{"formula": "AuAsTe", "sg": "P-1, triclinic", "xc": "GGA-PBEsol", "remark": "without LO-TO splitting", "top optical phonon [cm-1]": 203}
{"formula": "HfTi2C2", "sg": "R-3m", "xc": "GGA-PBEsol", "remark": "without LO-TO splitting", "top optical phonon [cm-1]": 613}
{"formula": "La3RhAu", "sg": "Cmcm, orthorhombic", "xc": "PET-MAD-S 1.6 (machine-learned potential)", "remark": "without LO-TO splitting", "top optical phonon [cm-1]": 133}
{"formula": "Au3Cu2In", "sg": "Cmmm, orthorhombic", "xc": "MACE-MPA-0 (machine-learned potential)", "remark": "without LO-TO splitting", "top optical phonon [cm-1]": 174}
{"formula": "Ru2CoNiGe4", "sg": "Cm, monoclinic", "xc": "GGA-PBEsol", "remark": "without LO-TO splitting", "top optical phonon [cm-1]": 307}
{"formula": "CsRbO2Cl", "sg": "Cm", "xc": "MACE-MPA-0 (machine-learned potential)", "remark": "without LO-TO splitting", "top optical phonon [cm-1]": 1121}
{"formula": "IrRh3Cu3", "sg": "P6_3/m, hexagonal", "xc": "PET-MAD-S 1.6 (machine-learned potential)", "remark": "without LO-TO splitting", "top optical phonon [cm-1]": 238}
{"formula": "Mg4In3Ga2", "sg": "C2/m, monoclinic", "xc": "GGA-PBEsol", "remark": "without LO-TO splitting", "top optical phonon [cm-1]": 228}
{"formula": "Ti3TaGa2C2", "sg": "P3m1, trigonal", "xc": "PET-OMat-S (machine-learned potential)", "remark": "without LO-TO splitting", "top optical phonon [cm-1]": 662}
{"formula": "Ba3NF3", "sg": "P2_1/m, monoclinic", "xc": "GGA-PBEsol", "remark": "without LO-TO splitting", "top optical phonon [cm-1]": 374}
{"formula": "KTlCl2", "sg": "Fm-3m, cubic", "xc": "PET-OMat-S (machine-learned potential)", "remark": "without LO-TO splitting", "top optical phonon [cm-1]": 120}
{"formula": "Y6Al2C", "sg": "Fm-3m, cubic", "xc": "PET-OMat-S (machine-learned potential)", "remark": "without LO-TO splitting", "top optical phonon [cm-1]": 444}